## MnOs2O6 (C2/m)
DFT (r2SCAN) results
mean atomic volume: 10.0 A^3/atom

## CuGaO₃ (C2/m)
DFT (r2SCAN) results
calculated Eg^dir: 0.86 eV

## La₃SnTe₂ (P3̄m1)
DFT (r2SCAN) results
mean atomic volume: 35.2 A^3/atom

## Nb₂SiC (P6₃/mmc)
DFT (r2SCAN) results
total magnetic moment per atom: 0.00 μ_B/atom

## Nb₄V₃Mn₁₁ (P4/mmm), (100) surface
DFT-PBEsol results
surface energy per unit area: 2.96 J/m^2

## ZrCoNi₄ (P6₃mc)
DFT (r2SCAN) results
density ρ: 8.59 g/cm^3
E_compound − E_competing phases: 54 meV/atom
E_coh: 5.09 eV per atom
DOS at the Fermi level: 0.78 per eV per atom

## La₄Tc₃O₁₂ (R3̄)
hybrid DFT (HSE06) results
mean atomic volume: 12.6 A^3/atom

## VCo₃Pd₂ (P6̄2m), (101̄3) surface
DFT (r2SCAN) results
vacuum work function: 4.31 eV

## Pt₃AlO₂ (P3m1), (011̄4) surface
DFT (r2SCAN) results
surface energy per unit area: 1.58 J/m^2

## CaFeIrSi2 (I-4m2)
DFT (r2SCAN) results
density ρ: 7.04 g/cm^3
E_compound − E_competing phases: 23 meV/atom
E_coh: 5.32 eV per atom
DOS at the Fermi level: 0.38 per eV per atom

## Mn₄Ni₃CuAs₄ (P4̄3m)
DFT (r2SCAN) results
density ρ: 6.96 g/cm^3
E_coh: 3.88 eV per atom
DOS at the Fermi level: 0.20 per eV per atom

## ordered NiSb₀.₅P₀.₅ (Pnma)
r2SCAN+rVV10 results
mean atomic volume: 14.6 A^3/atom

## Ga₂IrO₅ (C2/c)
DFT (r2SCAN) results
formation enthalpy: -1.57 eV per atom

## Co₄MnO₈ (P2₁/c)
hybrid DFT (HSE06) results
total magnetic moment per atom: 0.00 μ_B/atom

## CaSn₂P₂ (P3̄m1)
DFT (r2SCAN) results
mean atomic volume: 26.4 A^3/atom

## Y₂TaS₅ (P3̄)
r2SCAN+rVV10 results
mean atomic volume: 23.2 A^3/atom

## YBiCo2Se5 (P1)
r2SCAN+rVV10 results
total magnetic moment per atom: 0.00 μ_B/atom

## NiCuAuSe (Pm)
r2SCAN+rVV10 results
mean atomic volume: 15.0 A^3/atom

## NaSrNbVO₆ (P2₁), (100) surface
DFT (r2SCAN) results
surface energy per unit area: 0.98 J/m^2

## Co₂IrSn (P3m1)
DFT (r2SCAN) results
remark: the magnetic order is undecided
total magnetic moment per atom: 0.97 μ_B/atom

## Cu₃NiO₆ (P2₁)
r2SCAN+U results
total magnetic moment per atom: 0.10 μ_B/atom

## Cr2O3(PO4) (P1)
r2SCAN+U results
formation enthalpy: -2.08 eV per atom

## CdMnGeO₄ (P4₁22)
r2SCAN+U+rVV10 results
K0: 163 GPa

## Au7Sn2 (C2/c), no spin
DFT (r2SCAN) results
calculated energy gap: 0.00 eV

## Sr₂FeAuS₄ (Cmcm)
DFT (r2SCAN) results
mean atomic volume: 26.0 A^3/atom

## Fe₄GeO₈ (P6̄m2)
r2SCAN+U results
formation enthalpy: -1.52 eV per atom

## Co₃RhBi₄ (P3̄m1)
r2SCAN+rVV10 results
wavenumber of the lowest optical phonon at the Γ point: 58 1/cm
highest Γ-point phonon frequency without LO–TO splitting: 203 1/cm

## triclinic nickel metavanadate, (010) surface
r2SCAN+U results
surface energy per unit area: 0.52 J/m^2

## BeB₂O₄ (Pna2₁)
DFT (r2SCAN) results
total magnetic moment per atom: 0.00 μ_B/atom

## Rb₃Ba₅Ni₄Ir₄O₂₄ (P6̄m2)
DFT (r2SCAN) results
remark: the magnetic order is undecided
highest magnetic moment on any atom: 1.76 Bohr magnetons
saturation magnetization: 0.00 T
magnitude of the spin polarization at the Fermi level: 0.00 %
energy advantage of parallel spin alignment over the best alternative arrangement: -1 meV per magnetic atom

## copper pyroarsenate (Fdd2)
r2SCAN+U results
formation enthalpy: -1.21 eV per atom

## Cr₃Be₃C (Fd3̄m)
DFT-PBEsol results
total magnetic moment per atom: 0.00 μ_B/atom